First-principles data

ordered Ba$_{1.5}$Sr$_{0.5}$PtI [Pm]
functional: WC
remark: doubtful: it includes the strain energy of another functional's geometry
energy of mixing from Sr2PtI and Ba2PtI in the P21/m structure: -3.215 meV/atom